Crystal, Space group, Method, Result
CsNaWBr6, "P-31c, no. 163", r2SCAN+U+rVV10, "electrons per atom (filled shells, Cs 5p) 6.0; band centre from the valence band top (filled shells, Cs 5p) -7.20 eV; electrons per atom (filled shells, W 5d) 4.3; electrons per atom (filled shells, Br 4p) 5.5; band centre from the valence band top (filled shells, Br 4p) -1.84 eV"
Ca2ScPd4Sn3, "P-4m2, no. 115", DFT (r2SCAN), "electrons per atom (filled shells, Sn 5p) 3.2; band centre from the Fermi level (filled shells, Sn 5p) -2.74 eV"
Sr6Ge2NF, "Fm-3m, no. 225", r2SCAN+rVV10, "electrons per atom (filled shells, F 2p) 5.7; band centre from the valence band top (filled shells, F 2p) -8.56 eV"
NbAuAl, "P-6m2, no. 187", DFT (r2SCAN), "electrons per atom (filled shells, Nb 4d) 4.4; band centre from the Fermi level (filled shells, Nb 4d) -2.32 eV; electrons per atom (filled shells, Au 5d) 9.5; band centre from the Fermi level (filled shells, Au 5d) -5.77 eV; electrons per atom (filled shells, Al 3p) 2.4; band centre from the Fermi level (filled shells, Al 3p) -3.53 eV"
KH2Cl3, C2/c, DFT (r2SCAN), "electrons per atom (filled shells, K 3p) 6.0; band centre from the valence band top (filled shells, K 3p) -11.33 eV; electrons per atom (filled shells, H 1s) 0.5; band centre from the valence band top (filled shells, H 1s) -4.69 eV; electrons per atom (filled shells, Cl 3p) 5.5; band centre from the valence band top (filled shells, Cl 3p) -1.21 eV"
Cr2OSe, "P21/m, no. 11", DFT (r2SCAN), "electrons per atom (filled shells, Cr 3d) 4.6; band centre from the valence band top (filled shells, Cr 3d) -1.89 eV; electrons per atom (filled shells, O 2p) 5.1; band centre from the valence band top (filled shells, O 2p) -5.47 eV; electrons per atom (filled shells, Se 4p) 4.8; band centre from the valence band top (filled shells, Se 4p) -4.08 eV"
Mg2ZnInGa, "P21/m, no. 11", DFT (r2SCAN), "electrons per atom (filled shells, Ga 4s) 1.6; band centre from the Fermi level (filled shells, Ga 4s) -6.14 eV; electrons per atom (filled shells, Ga 4p) 3.2; band centre from the Fermi level (filled shells, Ga 4p) -2.84 eV"
LaIrB, "Cmce, no. 64", DFT (r2SCAN), "electrons per atom (filled shells, La 5d) 2.0; band centre from the Fermi level (filled shells, La 5d) -2.63 eV; electrons per atom (filled shells, La 4f) 0.2; band centre from the Fermi level (filled shells, La 4f) -2.08 eV; electrons per atom (filled shells, Ir 5d) 7.8; band centre from the Fermi level (filled shells, Ir 5d) -3.28 eV"